First-principles data

crystal & space group & theory & remark & ΔH$_{mix}$ relative to CsNa$_{2}$H$_{2}$F (Immm) and CsK$_{2}$H$_{2}$F (Immm) [meV per atom] \\
\hline
CsKNaH2F & I4mm & r2SCAN & doubtful: the cell and its end members may not have kept one structure & 15.14 \\